bare AlN (101̄0) substrate, C atom (bonded to 3 H and N; one of 2 alike) of intact adsorbed SiH3(NMe2), areal coverage of 1.08 per square nanometer by r2SCAN+rVV10 (remark: at best metastable, as a reacted form is lower) -> length of the shortest carbon–hydrogen bond 1.09 Å, longest C–H bond length 1.10 Å, length of the C–N bond 1.49 Å, Δz above the uppermost heavy atom of the adsorbate-free surface 2.6 Å
clean rutile SnO₂(110), C atom (in C9H17HfN2; bonded to 3 H and N; C-N 1.45 Å; one of 3 alike) of reacted HfCp(NMe2)3 (split into C9H17HfN2 (on O) and C2H6N (on Sn)), areal coverage of 0.78 per square nanometer by r2SCAN+rVV10 (remark: other products may be lower) -> length of the shortest carbon–hydrogen bond 1.08 Å, longest C–H bond length 1.10 Å, Δz above the uppermost heavy atom of the adsorbate-free surface 4.5 Å
amorphous Al₂O₃ with a surface OH density of 7.2 nm⁻², C atom (bonded to 3 H and N; one of 4 alike) of intact adsorbed Zr(NEtMe)4, areal coverage of 0.45 per square nanometer by r2SCAN+rVV10 (remark: one small patch, and a learned potential made the glass; the surface is metastable, as it has a lower form; at best metastable, as a reacted form is lower; a bond of the surface opens) -> length of the shortest carbon–hydrogen bond 1.09 Å, longest C–H bond length 1.10 Å, length of the C–N bond 1.48 Å, Δz above the uppermost heavy atom of the adsorbate-free surface 0.5 Å
pristine (001) facet of C54-type TiSi₂, C atom (in C6H18N3Ti; bonded to 3 H and N; 2.9 Å above the adsorbate-free surface's top heavy atom) of reacted TiCp(NMe2)3 (split into C6H18N3Ti (on Si and Ti) and C5H5 (on Ti)), areal coverage of 0.64 per square nanometer by r2SCAN+rVV10 (remark: the thin slab distorts; the surface is metastable, as it has a lower form; other products may be lower) -> length of the shortest carbon–hydrogen bond 1.09 Å, longest C–H bond length 1.12 Å, length of the C–N bond 1.45 Å
Ru(0001), with a full layer of H in fcc hollows, C atom (in a molecule with no bond to the surface; bonded to 3 H and Al; one of 2 alike) of intact adsorbed AlMe2(OiPr), coverage 0.99 per nm² by r2SCAN+rVV10 (remark: at best metastable, as a reacted form is lower) -> length of the shortest carbon–hydrogen bond 1.09 Å, longest C–H bond length 1.10 Å, length of the C–Al bond 1.95 Å, Δz above the uppermost heavy atom of the adsorbate-free surface 3.8 Å
uncovered (110) face of tantalum, C atom (in C3H9Si; bonded to 3 H and Si, and to Ta of the surface; one of 2 alike) of reacted SiHMe3 (split into C3H9Si (on Ta) and H (on Ta)), areal coverage of 0.81 per square nanometer by r2SCAN+rVV10 (remark: other products may be lower) -> length of the shortest carbon–hydrogen bond 1.09 Å, longest C–H bond length 1.12 Å, length of the C–Si bond 1.93 Å, bond length between adsorbate C and surface Ta 2.66 Å, Δz above the uppermost heavy atom of the adsorbate-free surface 2.8 Å
O-terminated TiN(111) (1 ML of O on the sites of the next N layer, with H on one third of the O atoms), C atom (in C12H35HfN4; bonded to 2 H, N and C; one of 4 alike) of reacted Hf(NEtMe)4 (turned into C12H35HfN4 (with H3 from the slab, on O)), areal coverage of 0.62 per square nanometer by r2SCAN+rVV10 (remark: an idealized termination; other products may be lower) -> length of the shortest carbon–hydrogen bond 1.09 Å, longest C–H bond length 1.10 Å, length of the C–N bond 1.50 Å, C-C bond distance 1.51 Å, Δz above the uppermost heavy atom of the adsorbate-free surface 2.7 Å